Compound; Space group; System; Functional; Remark; Result
3C-SiC; F-43m; interstitial W; r²SCAN; -; "QTAIM charge of the W atom with the defect in the +4 charge state 1.01 e; QTAIM charge of the W atom with the defect in the +3 charge state 0.68 e; QTAIM charge of the W atom with the defect in the +1 charge state 0.25 e; QTAIM charge of the W atom with the defect in the 0 charge state 0.03 e"
transition state for the gas-phase reaction of WF6 with Si(OH)(OSiH3)3 to give W(OSi(OSiH3)3)F5 and HF; -; "singlet path; second reactant: a molecular model of a lone silanol; surface modeled: silica"; ωB97X-D3(BJ); -; "W-F distance (breaking bond) 2.21 angstrom; bond order (Mayer) of the W–F bond undergoing cleavage 0.47; H-O distance (breaking bond) 1.28 angstrom; bond order (Mayer) of the H–O bond undergoing cleavage 0.33; incipient W–O bond distance 2.00 angstrom; Mayer bond order (MBO) of the W–O bond being formed 0.81"
wurtzite GaN; P63mc; Al on Ga's site next to F on N's site, charge +2; r²SCAN; such values missed their lab check, which had only other elements; "Ga 2p ΔBE (initial state, defective minus perfect crystal, 2-atom average at 2.8 Å from the defect center) 1.61 eV; initial-state Ga 2p core-level binding energy shift relative to the pristine crystal for an atom 2.9 Å from the defect center 1.57 eV; initial-state Ga 2p core-level binding energy shift relative to the pristine crystal for an atom 3.0 Å from the defect center 0.80 eV; Ga 2p ΔBE (initial state, defective minus perfect crystal, 2-atom average at 3.3 Å from the defect center) 0.67 eV; Ga 2p ΔBE (initial state, defective minus perfect crystal, 2-atom average at 3.7 Å from the defect center) 0.60 eV; Ga 2p ΔBE (initial state, defective minus perfect crystal, 2-atom average at 3.9 Å from the defect center) 0.60 eV"
gaseous WHCl5; -; name: pentachlorohydridotungsten; binary-encounter-Bethe (BEB) theory on Hartree-Fock orbitals with an ωB97M-V threshold; "not checked against measurements; Hartree-Fock's electronic state may differ from DFT's"; "maximum total electron-impact ionization cross section 19.0 Å²; electron impact energy at maximum σ_ion 73 eV"
TiN(001)/a-HfO2/TiN(001) stack with 5.2 extra O atoms per nm²; -; "O atom (bonded to 3 Hf at 2.04 to 2.18 Å; 2.5 Å from the defect's centre; 4.4 Å into the amorphous HfO2 from the electrode's outer plane) at interstitial O (4.3 Å into the amorphous HfO2 from the electrode's outer plane) in a stack"; LAK ΔSCF on r2SCAN geometries; "atoms' shifts narrowly missed their lab check; one small model of the interface; the stack has a lower, rebuilt form; includes a wider rearrangement of the stack; atoms move off their sites; the shift's zero is unsure by a few tenths of an eV"; shift in the oxygen 1s core-electron binding energy from its mean between 3 and 5.5 Å from the metal in defect-free amorphous HfO2 -0.35 eV
HfSiO4 with an amorphous structure; -; one H2O molecule, at the bottleneck of one simulation cell, within a ring of 2 Hf, 5 Si and 7 O, centered 1.82 Å from the nearest atom of the unperturbed glass, shortest contact H···O 1.77 Å; r2SCAN on r2SCAN+rVV10 geometries; "not checked against measurements; a learned potential made the glass; for the intact gas, which may also react with the glass"; "permeation barrier (highest point on the lowest-barrier path through the glass, relative to the free gas) 0.38 eV; diffusion barrier (highest point on the lowest-barrier path through the glass, relative to the lowest-energy site) 1.58 eV"
V_O defect in the interface region of a-SiO2 on a-InGaZnO4, interface model 2; -; at a depth of 3.2 Å in amorphous InGaZnO4 from interface 1, with 2 Ga and 1 Zn nearest neighbors; HSE; "one site in one model; the glass itself may hold the carrier; a nearby site is lower; a lower state of another sort isn't counted; not converged with the cell's size; a lower structure may be missing; this method missed its lab check; includes rebonding"; ΔQ = (Σ mi ΔR_i²)^½ between charge states +2 and 0 29.2 amu^½ Å
gaseous GaH2(OH2); -; name: aquadihydridogallium; binary-encounter-Bethe (BEB) theory on Hartree-Fock orbitals with an ωB97M-V threshold; not checked against measurements; "total cross section for ionization by electron impact at 50 eV 6.36 Å²; total cross section for ionization by electron impact at 70 eV 6.60 Å²; total cross section for ionization by electron impact at 100 eV 6.38 Å²; total cross section for ionization by electron impact at 200 eV 5.17 Å²; total cross section for ionization by electron impact at 500 eV 3.23 Å²; total cross section for ionization by electron impact at 1000 eV 2.05 Å²"